First-principles data

| Formula | Symmetry | System | Functional | Remark | Result |
|---|---|---|---|---|---|
| AlC₂Mn₄Sn | P-6m2, #187 | - | HISS | not the ground state | calculated energy gap 0.00 eV |
| Sc2PdCu2 | - | (110) film, about 12 Å thick (on the ordered crystal's own axes) | HSE12 | - | D(E) averaged from about 0.2 eV below to about 0.2 eV above EF 0.422 states/eV per atom |
| AuCuGe₂La | I-4m2, #119 | (100) slab, 10.7 Å film | DFT-LDA | - | D(E) averaged from about 0.2 eV below to about 0.2 eV above EF 0.417 states/eV per atom |
| CdMgSSe₂Zn | C2, #5 | - | r2SCAN meta-GGA | doubtful: it includes the strain energy of another functional's geometry | formation energy per atom -1.05 eV/atom |
| Ti5Te8 | C2/m | neutral C interstitial, 26-atom cell | HSE12s | - | D(E) averaged from about 0.4 eV below to about 0.4 eV above EF 0.391 states/eV per atom |
| Br₂FKSn | P2₁/m, #11 | 2D form, 2 layers | HSE06+D3 | - | cleaving energy 0.17 J m⁻² |
| Heusler HfPd2Al | Fm-3m | (110) surface, 4.5 Å film | DFT (PBEsol) | - | surface formation energy 1.67 J m⁻² |
| Al₂As₄Ba₂Mg | C2/m, #12 | (010) slab, 8.1 Å film | SCAN+rVV10 | - | ionization energy 3.53 eV |